At the HSE06+SOC level, electrons in trigonal Y6Ge3S14 (P3, No. 143) shows a Seebeck coefficient α for a doping density of 1e+18/cm³ at 900 K of -706 μV K⁻¹, a Seebeck coefficient α for a doping density of 1e+19/cm³ at 900 K of -508 μV K⁻¹, a Seebeck coefficient α for a doping density of 1e+20/cm³ at 900 K of -311 μV K⁻¹ and a Seebeck coefficient α for a doping density of 1e+21/cm³ at 900 K of -124 μV K⁻¹.

According to r2SCAN+SOC, LiBa2Si3 (Fddd) (remark: The undoped crystal's own electrons and holes change the coefficient by 10 μV/K or more up to 10¹⁹ per cm³ at 300 K, up to 10²⁰ at 600 K and up to 10²¹ at 900 K, and the second set's often at heavier doping and lower temperature too. Those values, of which some even have their sign reversed, hang on the gap, and on giving electrons and holes the same relaxation time. r2SCAN usually makes a gap too narrow. HSE06 gives these bands a gap of 0.35 eV) has a thermoelectric power of the undoped crystal at 300 K of -252 μV K⁻¹, a thermoelectric power of the undoped crystal at 600 K of -108 μV K⁻¹ and a thermoelectric power of the undoped crystal at 900 K of -70 μV K⁻¹.